Calculated properties

At the DFT (PBEsol) level, Zn2PtAg in P4/mmm shows a D(E) averaged from about 0.2 eV below to about 0.2 eV above EF of 0.279 states/eV per atom, a c11 of 253.5 GPa, a c12 of 73.36 GPa, a c13 of 133.6 GPa, a c33 of 239.5 GPa and a c44 of 68.93 GPa. At the DFT (r2SCAN) level, Mg4AsPN6 in Cm shows a me* of 0.34 m_0.